We ran Boltzmann equation in PET-MAD (on a structure that the potential relaxed and DFT didn't) on CuRhO2 (R-3m) (temperature: 300) and found that its average lattice thermal conductivity at 300 K from the Boltzmann transport equation with a machine-learned potential is 54.00 W m⁻¹ K⁻¹, its largest eigenvalue of the κ_l tensor at 300 K (MLIP + BTE) is 54.80 W m⁻¹ K⁻¹, its smallest principal value of the MLIP-based BTE lattice thermal conductivity tensor at 300 K is 53.6 W m⁻¹ K⁻¹, its lattice thermal conductivity anisotropy ratio κ_max/κ_min at 300 K (BTE, machine-learned potential) is 1.02, its average lattice thermal conductivity without isotope scattering at 300 K from the Boltzmann transport equation with a machine-learned interatomic potential is 55.60 W m⁻¹ K⁻¹ and its average phonon broadening relative to mode frequency at 300 K from the BTE with a machine-learning force field is 3.2 %.
When AgSn6As2P (R-3m) is calculated with r²SCAN, the spectrally averaged (700–1350 nm) volume-normalised absorption of a small nanosphere in water is 2.0 μm² per μm³ and the spectrally averaged (400–700 nm) volume-normalised absorption of a small nanosphere in water is 8.4 μm² per μm³.